Pt substituting for Ta in amorphous TaN, mean of the per-site values by r2SCAN (remark: not checked against measurements; a learned potential made the glass; some hops differ from the host atom's; some hops don't start from their lowest state; sites were chosen for an easy hop of the host's atom) => E_bind to an adjacent Ta vacancy (> 0 for attraction) 0.53 eV, Ea(vacancy hop) − Ea(Ta self-hop), from barrier difference minus vacancy binding -1.31 eV
Ir substituting for Ta in amorphous Ta75Si25, mean of the per-site values by r2SCAN (remark: not checked against measurements; a learned potential made the glass; sites were chosen for an easy hop of the host's atom) => E_bind to an adjacent Ta vacancy (> 0 for attraction) 0.05 eV, Em (hop into adjacent Ta vacancy) 1.34 eV, Ea(vacancy hop) − Ea(Ta self-hop), from barrier difference minus vacancy binding 0.81 eV
Sn substituting for Ta in amorphous Ru50Ta50, mean of the per-site values by r2SCAN (remark: not checked against measurements; a learned potential made the glass; only 2 sites gave a value; sites were chosen for an easy hop of the host's atom) => E_bind to an adjacent Ta vacancy (> 0 for attraction) 0.24 eV, Em (hop into adjacent Ta vacancy) 0.32 eV
Au on Ta's site in amorphous Ta4N5, mean over sites by r2SCAN (remark: not checked against measurements; a learned potential made the glass; some hops differ from the host atom's; only 2 sites gave a value; sites were chosen for an easy hop of the host's atom) => E_bind to an adjacent Ta vacancy (> 0 for attraction) -0.83 eV
Pt substituting for Ta in amorphous Ta50Si20N30, mean of the per-site values by PBEsol on r2SCAN geometries (remark: not checked against measurements; a learned potential made the glass; some hops differ from the host atom's; sites were chosen for an easy hop of the host's atom) => E_bind to an adjacent Ta vacancy (> 0 for attraction) 0.11 eV, Ea(vacancy hop) − Ea(Ta self-hop), from barrier difference minus vacancy binding -1.08 eV
Zr substituting for Ta in amorphous Ta2N, mean of the per-site values by RPBE on r2SCAN geometries (remark: not checked against measurements; a learned potential made the glass; sites were chosen for an easy hop of the host's atom) => E_bind to an adjacent Ta vacancy (> 0 for attraction) 0.49 eV, Em (hop into adjacent Ta vacancy) 0.62 eV, Ea(vacancy hop) − Ea(Ta self-hop), from barrier difference minus vacancy binding -0.65 eV
Au substituting for Ta in amorphous Ta50N32O18, mean of the per-site values by PBEsol on r2SCAN geometries (remark: not checked against measurements; a learned potential made the glass; some hops differ from the host atom's; only 2 sites gave a value; sites were chosen for an easy hop of the host's atom) => E_bind to an adjacent Ta vacancy (> 0 for attraction) -0.08 eV
Al substituting for Ta in amorphous Ta50Si20N30, mean of the per-site values by RPBE on r2SCAN geometries (remark: not checked against measurements; a learned potential made the glass; sites were chosen for an easy hop of the host's atom) => E_bind to an adjacent Ta vacancy (> 0 for attraction) 0.10 eV
Mo substituting for Ta in amorphous Ta36Si14N50, mean of the per-site values by PBEsol on r2SCAN geometries (remark: not checked against measurements; a learned potential made the glass; only 1 site gave a value; sites were chosen for an easy hop of the host's atom) => E_bind to an adjacent Ta vacancy (> 0 for attraction) -0.81 eV
Re substituting for Ta in amorphous Ta4N5, mean of the per-site values by r2SCAN (remark: not checked against measurements; a learned potential made the glass; sites were chosen for an easy hop of the host's atom) => E_bind to an adjacent Ta vacancy (> 0 for attraction) -0.33 eV, Em (hop into adjacent Ta vacancy) 1.44 eV, Ea(vacancy hop) − Ea(Ta self-hop), from barrier difference minus vacancy binding 0.54 eV
Mo substituting for Ta in amorphous TaB2, mean of the per-site values by RPBE on r2SCAN geometries (remark: not checked against measurements; a learned potential made the glass; sites were chosen for an easy hop of the host's atom) => E_bind to an adjacent Ta vacancy (> 0 for attraction) -0.06 eV, Em (hop into adjacent Ta vacancy) 1.54 eV, Ea(vacancy hop) − Ea(Ta self-hop), from barrier difference minus vacancy binding -0.23 eV
Rh substituting for Ta in amorphous Ta50Si20N30, mean of the per-site values by PBEsol on r2SCAN geometries (remark: not checked against measurements; a learned potential made the glass; sites were chosen for an easy hop of the host's atom) => E_bind to an adjacent Ta vacancy (> 0 for attraction) 0.03 eV, Em (hop into adjacent Ta vacancy) 1.00 eV, Ea(vacancy hop) − Ea(Ta self-hop), from barrier difference minus vacancy binding -0.76 eV
Rh substituting for Ta in amorphous Ru50Ta50, mean of the per-site values by RPBE on r2SCAN geometries (remark: not checked against measurements; a learned potential made the glass; only 2 sites gave a value; sites were chosen for an easy hop of the host's atom) => E_bind to an adjacent Ta vacancy (> 0 for attraction) -0.04 eV, Em (hop into adjacent Ta vacancy) 1.27 eV
W on Ta's site in amorphous TaC, mean over sites by r2SCAN (remark: not checked against measurements; a learned potential made the glass; sites were chosen for an easy hop of the host's atom) => E_bind to an adjacent Ta vacancy (> 0 for attraction) -0.14 eV, Em (hop into adjacent Ta vacancy) 1.60 eV, Ea(vacancy hop) − Ea(Ta self-hop), from barrier difference minus vacancy binding 0.31 eV
Ru substituting for Ta in amorphous Ta39Al14N47, mean of the per-site values by r2SCAN (remark: not checked against measurements; a learned potential made the glass; some hops don't start from their lowest state; sites were chosen for an easy hop of the host's atom) => E_bind to an adjacent Ta vacancy (> 0 for attraction) -0.51 eV, Em (hop into adjacent Ta vacancy) 1.04 eV, Ea(vacancy hop) − Ea(Ta self-hop), from barrier difference minus vacancy binding -0.05 eV
Hf substituting for Ta in amorphous Ta36Si14N50, mean of the per-site values by PBEsol on r2SCAN geometries (remark: not checked against measurements; a learned potential made the glass; only 1 site gave a value; sites were chosen for an easy hop of the host's atom) => E_bind to an adjacent Ta vacancy (> 0 for attraction) 0.51 eV, Em (hop into adjacent Ta vacancy) 0.48 eV, Ea(vacancy hop) − Ea(Ta self-hop), from barrier difference minus vacancy binding -1.02 eV